Calculated properties

Crystal & Symmetry & Theory & Alloy formation enthalpy from the C2/m parent compounds Na2In3Br5 and Na2In3Cl5 [meV per atom] \\
\hline
Br2Cl3In3Na2 & Cm & r2SCAN+SOC & 0.935 \\